Calculated properties

r2SCAN+U+rVV10 predicts that CoFr2Cl5 in I4mm has a ⟨V_Bader⟩(Fr) of 41.0 Å^3, a ⟨V_Bader⟩(Co) of 10.8 Å^3 and a ⟨V_Bader⟩(Cl) of 31.4 Å^3.
DFT-r2SCAN gives PaSc3Na4Se8 in R-3m a ⟨V_Bader⟩(Na) of 9.5 Å^3, a ⟨V_Bader⟩(Sc) of 11.3 Å^3, a ⟨V_Bader⟩(Pa) of 21.2 Å^3 and a ⟨V_Bader⟩(Se) of 36.2 Å^3.
DFT-r2SCAN predicts that InLa4Ge in P21/m has a ⟨V_Bader⟩(La) of 28.7 Å^3, a ⟨V_Bader⟩(In) of 42.5 Å^3 and a ⟨V_Bader⟩(Ge) of 34.5 Å^3.
r2SCAN+rVV10 gives Y10Os2Br15 in P-1 a ⟨V_Bader⟩(Y) of 16.2 Å^3, a ⟨V_Bader⟩(Os) of 37.3 Å^3 and a ⟨V_Bader⟩(Br) of 38.1 Å^3.